reaction Si$_{2}$H$_{6}$* → 2 SiH$_{3}$* on Si-terminated tetragonal MoSi$_{2}$(112) precovered with 5.6 I per nm², supercell area of 1.24 nm² / harmonic transition-state theory on optB88-vdW//rev-vdW-DF2 (remark: the same calculation in rev-vdW-DF2 missed its lab check on clean surfaces' barriers; the surface itself rearranges; the barrier may be far too high, as the path may not begin at the reactant's lowest pose; the layer rearranges into a higher form than its reference, and a lower one may exist; the search may have missed a lower arrangement of the layer) / log10(k$_{1}$/s⁻¹), forward step, T = 200 °C -9.3 / log10(k$_{1}$/s⁻¹), forward step, T = 300 °C -5.7 / log10(k$_{1}$/s⁻¹), forward step, T = 400 °C -3.3 / log10 of the reverse rate coefficient in s⁻¹ per surface site at 300 °C, for unit coverages of the reacting species -0.4
Si2N2O [Cmc21], O on N's site, net spin 0 μB at charge +1 and 1 μB at charge 0 / DFT (r2SCAN) (remark: one charge is never the lowest (negative U); this method missed its lab check) / (+/0) thermodynamic transition level above the valence band edge 3.92 eV / (+/0) thermodynamic transition level below the conduction band edge 1.71 eV